Calculated properties

With r2SCAN+U, we obtain for MgNi7Sn8B16O48 (space group R-3) (remark: the magnetic order is undecided) a largest atomic magnetic moment of 1.74 Bohr magnetons, a net magnetization of 0.03 T and an energy by which FM order is favored over the best competing order of 0.0 meV per magnetic atom.
With r2SCAN+U, we obtain for Sc2V3O8 (space group P-1) a largest atomic magnetic moment of 1.48 Bohr magnetons, a net magnetization of 0.00 T and an energy by which FM order is favored over the best competing order of -15 meV per magnetic atom.
Calculations on GaFeMn4 (space group C2/m) with DFT-PBEsol yield a largest atomic magnetic moment of 1.98 Bohr magnetons, a net magnetization of 0.00 T and an absolute value of the spin polarization at EF of 0.00 %.
With DFT-r2SCAN, we obtain for Zn17CoW18N36 (space group P-3m1) (remark: the magnetic order is undecided) a largest atomic magnetic moment of 2.44 Bohr magnetons, a net magnetization of 0.00 T and an energy by which FM order is favored over the best competing order of -1 meV per magnetic atom.